With r2SCAN, we obtain for K_i in amorphous TaN (inserted into the largest voids, then relaxed, average over sites) (remark: a learned potential made the glass) a Bader charge of K (at the easiest hop's saddle) of 0.64 e, a Bader volume of K (at the easiest hop's saddle) of 13.4 Å³, a magnetic moment of K (at the easiest hop's saddle) of 0.0 μB and a distance from K to its nearest atom (at the easiest hop's saddle) of 2.32 Å.

With transition-state theory on r2SCAN+rVV10, we obtain for bis(tert-butylimido)bis(dimethylamido)molybdenum adsorbed on a full inhibitor layer of butylphosphonic acid (bound by BuPO3H2 + OH* → PC4H10O3* + H2O; 5.4 per nm²), less one molecule per cell, on amorphous Al2O3 with 7.2 OH per nm² (1.11 nm² cell) (remark: not checked against measurements; crowded by its periodic images; one patch of a glass that a learned potential made; the reference layer relaxed to a lower form; the slab has a lower form; with estimated vibrations) a Arrhenius activation energy of molecular desorption (250 °C) of 0.80 eV, a log10 of the prefactor of molecular desorption in s⁻¹ (250 °C) of 19.7, a log10 of the rate constant of molecular desorption in s⁻¹ (150 °C) of 10.1 and a log10 of the rate constant of molecular desorption in s⁻¹ (250 °C) of 12.0.

With r2SCAN+rVV10, we obtain for the band of the rock of SiH2 bonded to Ge and Si (mixed with the rock of SiH3 bonded to Si; one mode per cell) at the reacting site after the step Si2H6(g) → Si2H5* + H* (at two bonded surface atoms (bare Ge and bare Ge)) on (110)-oriented silicon with hydrogen surface termination outside the reaction site (1.3 nm² per periodic cell) (remark: the product may have lower forms; less sure, as it couples to atoms that were held) a share of the named motion in the band of 64 %.

With r2SCAN+rVV10, we obtain for an m-ZrO$_{2}$ (-101) slab in vacuum (P21/c, 8 cation layers) (surface peroxide formed by adding 3 O to each face of the 35 Å² cell) (remark: not checked against measurements) a mean cation Bader charge in cation layer 1 (counted from the surface, mean of both faces) of 2.62 e, a mean cation Bader charge in cation layer 2 (counted from the surface, mean of both faces) of 2.66 e, a mean cation Bader charge in cation layer 3 (counted from the surface, mean of both faces) of 2.68 e and a mean cation Bader charge in cation layer 4 (counted from the surface, mean of both faces) of 2.67 e.

With r2SCAN+rVV10, we obtain for the reaction triazole → C2H2N3* + H* (by N-H scission, opening one of the surface's Si-O bonds; triazole = 1,2,4-triazole) on amorphous SiO$_{2}$ with 4.1×10¹⁴ OH/cm² (in-plane cell area 1.45 nm²) (remark: one patch of a glass that a learned potential made; the slab has a lower form) a length of the new H-O bond in the product of 0.99 Å and a length of the new N-Si bond in the product of 1.75 Å.

Calculations on a two-atom system of uncharged Ca and In in free space (lowest-lying state found, measured from the free-atom dissociation limit) with scalar-relativistic LDA (remark: not checked against measurements) yield an interaction energy (0.6 Å apart) of 990.2 eV, an interaction energy (0.7 Å apart) of 574.6 eV, an interaction energy (0.8 Å apart) of 348.2 eV, an interaction energy (0.9 Å apart) of 222.1 eV, an interaction energy (1 Å apart) of 147.3 eV and an interaction energy (1.1 Å apart) of 99.95 eV.

Calculations on the removal of one surface atom as Ni(g) on I-covered NiAl(110) at a coverage of 8.7 I atoms/nm², starting from the clean surface (0.92 nm² slab cell) with RPBE//r2SCAN+rVV10 (remark: not checked against measurements; a rebuilt layer, which a real surface needn't reach; an upper bound) yield a removal energy (at the easiest site found, with any ligands taken from the surface) of 4.69 eV.

Calculations on amorphous gallium zinc oxide (Ga:Zn = 1:5 in atomic ratio) with interstitial hydrogen (sample #3, 150 atoms) with HSE06 + transition-state theory with r2SCAN prefactors (remark: a learned potential made the glass; the activation energy is too high, to judge by measurements) yield a log10 of the defect's diffusivity in cm²/s (at 100 °C, Fermi level at the conduction band minimum, with trapping at charge -1) of -14.5, a log10 of the defect's diffusivity in cm²/s (at 200 °C, Fermi level at the conduction band minimum, with trapping at charge -1) of -11.7, a log10 of the defect's diffusivity in cm²/s (at 300 °C, Fermi level at the conduction band minimum, with trapping at charge -1) of -10.0 and a log10 of the defect's diffusivity in cm²/s (at 400 °C, Fermi level at the conduction band minimum, with trapping at charge -1) of -8.8.